r²SCAN+rVV10 predicts that the etch step (*Ge)(*Si)(*SiH)SiH + H2O2(g) → (*Ge)(*SiH)SiH(OH) + *Si(OH) (H2O2 breaking the Si-Si back bond; Ge in place of one of the site's Si neighbours) on Si(100)-(2×1) passivated with one H per dimer atom (two per dimer) (1.18 nm² cell) has a ZPE correction to E_ads before reaction of 0.04 eV and a zero-point contribution to the reaction energy, referenced to the separated reactants and taken to the product of 0.07 eV.
r²SCAN+rVV10 predicts that the reaction SnH4(g) → SnH3* + H* (dissociative adsorption; SnH3 goes to the Ge atom and H to the Si atom) at neighbouring atoms of two dimers in one row (bare Si and bare Ge) on clean silicon (001) surface with a 2×1 reconstruction (2.36 nm² cell) has a ZPE(adsorbed state before reaction) − ZPE(separated reactants) of 0.03 eV and a ΔE_ZPE of the product state, referenced to the separated reactants of 0.04 eV.
r²SCAN+rVV10 predicts that the etch step (*O)3Zr(OH) + HF(g) → (*O)3ZrF + H2O(g) (HF replacing OH; Zr in place of the reacting Si atom) on low-cristobalite SiO₂(101) carrying 4.9 single silanol (≡Si–OH) sites per nm² (1.63 nm² cell) (remark: a lower adsorbed state, with the proton already passed, may exist) has a ΔE_ZPE of adsorption into the pre-reaction state of 0.08 eV.
r²SCAN+rVV10 predicts that the etch step *GaF + HF(g) → *GaF-F + H (on 1 N) (HF splitting its H-F bond) on GaN(0001), with three F for every four top Ga atoms (at a site where one N atom starts bonded to Ga at 1.95, Ga at 1.95, Ga at 1.95, Ga at 1.97 Å, 1.05 nm² cell) (remark: the polar slab has an unscreened field) has a ZPE correction to E_ads before reaction of 0.05 eV and a zero-point contribution to the reaction energy, referenced to the separated reactants and taken to the product of 0.11 eV.
r²SCAN+rVV10 predicts that the reaction N-SiH3* + NH2 → N-SiH2* + NH3 (hydrogen abstraction by a radical; following N-H* + SiH3(NiPr2) → N-SiH3* + HNiPr2; the grafted Si is bonded to one NH of the surface) on β-Si3N4(0001) with 6.0 NH2 and 6.0 NH per nm² (1.50 nm² cell) (remark: no other adsorption site was searched) has a change in zero-point energy upon adsorption, before any reaction of 0.05 eV.
r²SCAN+rVV10 gives the etch step ClF3(g) → ClF2 (on 1 O) + F (on 1 Ti) (ClF3 breaking its Cl-F bond) on bare anatase TiO2(101) (1.16 nm² cell) a ΔE_ZPE of adsorption into the pre-reaction state of 0.02 eV and a vibrational zero-point correction to the product energy with respect to the infinitely separated reactants of 0.01 eV.
r²SCAN+rVV10 gives the reaction SiCl4(g) → SiCl3* + Cl* (dissociative adsorption; SiCl3 goes to the Si atom and Cl to the C atom) at an atom of a step's edge and a top atom bonded to it (bare C and bare Si) on H-covered 4H-SiC(0001) with bilayer steps, apart from the reacting sites (2.62 nm² cell) a ZPE(adsorbed state before reaction) − ZPE(separated reactants) of 0.02 eV and a ΔE_ZPE of the product state, referenced to the separated reactants of 0.03 eV.
r²SCAN+rVV10 gives the etch step *ZrF2 + *O + HF(g) → *ZrF2-F + *O-H (HF splitting its H-F bond; once the site has reacted with 2 HF) on clean monoclinic ZrO₂(1̄11) surface (1.33 nm² cell) a ZPE correction to E_ads before reaction of 0.07 eV.
r²SCAN+rVV10 predicts that the ligand transfer F* + TiCl4 → Cl* + TiFCl3, which hands Cl to a top Hf atom (originally bonded to 5 F and 3 O; already with 1 Cl in place of as many F) on fluorinated monoclinic HfO2(-111), with 18.3 F per nm² (1.31 nm² cell) (remark: the starting surface has a lower form; the surface is metastable, as it has a lower form) has a ZPE correction to E_ads before reaction of 0.04 eV.
r²SCAN+rVV10 gives the reaction N-H* + Sn(NMe2)4 → N-Sn(NMe2)3* + HNMe2 (first ligand exchange) on AlN(101̄0), outermost Al atoms each bonded to one NH₂, outermost N atoms each bonded to one H (0.93 nm² cell) a ZPE(adsorbed state before reaction) − ZPE(separated reactants) of 0.01 eV and a zero-point vibrational energy (ZPVE) correction to the reaction energy between separated reactants and separated products of 0.06 eV.